First-principles data

* symmetric Σ7 (321)[1̄11] tilt grain boundary in RuAl (CsCl structure) decorated with Al on Ru sites, 1.0 solute atoms per nm²: r²SCAN (remark: not checked against measurements) segregation energy from the same sort of site in bulk RuAl (negative if bound) (most stable site) -0.47 eV
* initially clean TiN(100) surface with F added to a coverage of 2.8 × 10¹⁴ cm⁻², recoil ejection of TiF from the surface, kick along the outward normal to the group TiF as a whole, which has 5 Ti-N bonds to the surface and whose Ti lies 1.82 Å below the highest atom, 0.71 nm² cell at 0 K, one trajectory after a recoil of 8.526 eV: r²SCAN molecular dynamics gain in potential energy (at 153.4 fs) 7.68 eV
* clean (001)-oriented monoclinic HfO₂ surface, C atom (bonded to H, 2 C and Ru, and to Hf of the surface; one of 2 alike) of intact adsorbed RuCp2, coverage 0.95 per nm²: PBEsol ΔSCF on r²SCAN+rVV10 geometries (remark: its lab check passed, but had no case like this; the surface is metastable, as it has a lower form; a bond of the surface opens) core-level C 1s binding energy (from the vacuum level of the adsorbate-free surface, calibrated to one measured line) 290.80 eV
* W on Ru's site in amorphous Ru46W28N26, mean over sites: PBEsol on r²SCAN geometries (remark: not checked against measurements; a learned potential made the glass; only 2 sites gave a value; sites were chosen for an easy hop of the host's atom) barrier to hop into a neighbouring Ru vacancy 0.98 eV
* bare W(110), F atom (bonded to 3 W of the surface; one of 2 alike) of reacted SF4 (split into S (on W) and 4 × F (on W)), coverage 0.88 per nm²: PBEsol ΔSCF on r²SCAN+rVV10 geometries (remark: its lab check passed, but had no case like this; other products may be lower) core-level F 1s binding energy (from the Fermi level, calibrated to one measured line) 685.01 eV
* bare hex-La₂O₃(0001), ordered monolayer of the amine C10H6F17N (R-NH2 → RNH2*, R = 1H,1H,2H,2H-perfluorodecyl), 2.99 molecules per nm², 2 per cell: rev-vdW-DF2 (remark: this kind of calculation missed its lab check; such tilts were far too large) mean tilt of the tails from the surface normal 42 degrees
* amorphous In-Ga-Zn oxide (In:Ga:Zn = 4:1:1), In atom (bonded to 4 O; to 5 O without the defect; 2.07 Å from the defect) at an O vacancy with one H 3.2 Å away (charge -1; as H on metal; the missing O was bonded to 2 In, 1 Ga and 1 Zn; the metals nearest to the vacant site are Ga at 1.5 Å, In at 1.9 Å, In at 2.1 Å, Ga at 3.7 Å and In at 3.8 Å): HSE06 on r²SCAN geometries (remark: such values missed their lab check, which had only other elements; a learned potential made the glass; it may ionize in a larger cell; metals trap two of the electrons, and in HSE06 such forms are almost never as stable as charge +1; includes a lasting rearrangement of the glass; the sign means little, as η is near 1) quadrupole coupling C_Q of ¹¹⁵In 360 MHz
* EtSH adsorbed on InP(100)-(2×2), ending in P dimers with one H each, coverage 0.72 per nm², intact: ωB97M-V//r²SCAN+rVV10 (remark: not checked against measurements) adsorption energy (negative if bound) -0.61 eV
* an O vacancy with added N near the interface of amorphous HfO2 on amorphous In2O3, 2.0 Å into the amorphous HfO2 from interface 1: HSE06 (remark: one site in one model; a lower state of another sort isn't counted; a lower structure may be missing; includes a wider rearrangement of the stack; not checked against measurements) binding energy (positive if bound) relative to a free N atom (charge +2 before and after) 2.78 eV, binding energy (positive if bound) relative to a free N atom (Fermi level at the CBM of amorphous In2O3) 2.82 eV
* amorphous In-Ga-Zn oxide (In:Ga:Zn = 5:1:3), O atom (bonded to 3 In at 2.14 to 2.18 Å), defect-free, quenched sample 6: LAK on r²SCAN geometries (remark: such values missed their lab check; a learned potential made the glass) quadrupole coupling C_Q of ¹⁷O 3.90 MHz
* adsorbed AsH₃ on bare Ni(111), coverage 1.20 per nm², reacted: split into As (on Ni) and 3 × H (on Ni), 3 As-H bonds opened: vdW-DF2 (remark: the same calculation in r2SCAN+rVV10 missed its lab check; other products may be lower) reactive adsorption energy from the gas (negative if exothermic) -2.34 eV
* AlTi₃ (space group P6₃/mmc, No. 194), Al lattice sites left vacant at random, 6.2 per 100 lattice sites, or 25% of the Al sites: PBEsol (remark: the lattice partly rebuilt itself on relaxing; a cell changed shape, which a film might not allow; not fully relaxed) density of states at the Fermi level 1.2 states/(eV atom)